## bare hexagonal La2O3(0001), etch step *LaBr2 + HBr(g) → *LaBr2-Br + H (on 1 O), where Br is shared with La (HBr splitting its H-Br bond; once the site has reacted with 2 HBr), 1.20 nm² slab model
r2SCAN+rVV10 results
remark: the saddle may be that of another motion; charges from the smooth valence density
total Bader charge of the gas-derived atoms at the transition state: 0.02 e

## bare InAs(110), etch step CH3F(g) → CH3 (on 1 As) + F (on 1 In) (CH3F breaking its C-F bond), 1.57 nm² cell
r2SCAN+rVV10 results
remark: charges from the smooth valence density
total Bader charge of the gas-derived atoms at the transition state: -0.28 e
total Bader charge Q of the gas-derived atoms in the adsorbed-product structure: -0.88 e

## α-cristobalite SiO2(101) surface with 4.9 single silanols/nm², etch step (*O)2SiCl2 + HCl(g) → (*O)SiCl3 + *OH (HCl breaking the Si-O back bond; once the site has reacted with 1 HCl), 1.63 nm² slab model
r2SCAN+rVV10 results
remark: charges from the smooth valence density
total Bader charge of the gas-derived atoms at the transition state: -0.02 e
total Bader charge Q of the gas-derived atoms in the adsorbed-product structure: -0.04 e

## bare monoclinic-phase HfO2(-111), reaction TiCl4 → TiCl3* + Cl* (dissociative adsorption), lateral cell size 1.31 nm²
r2SCAN+rVV10 results
remark: charges from the smooth valence density
total Bader charge of the atoms that came from the gas, at the transition state: -0.28 e
Bader net charge of the atoms supplied by the gas, with the products adsorbed: -0.30 e

## bare GaP (110) surface, reaction As(CH3)3(g) → As(CH3)2* + CH3* (dissociative adsorption; As(CH3)2 goes to the P atom and CH3 to the Ga atom) at two bonded surface atoms (bare Ga and bare P), lateral cell size 1.25 nm²
r2SCAN+rVV10 results
remark: charges from the smooth valence density
total Bader charge of the atoms that came from the gas, at the transition state: 0.05 e
Bader net charge of the atoms supplied by the gas, with the products adsorbed: -0.18 e

## bare α-Al2O3(0001), reaction SiH(NMe2)3 → SiH(NMe2)2* + NMe2* (dissociative adsorption), lateral cell size 1.37 nm²
r2SCAN+rVV10 results
remark: charges from the smooth valence density
total Bader charge of the atoms that came from the gas, at the transition state: -0.02 e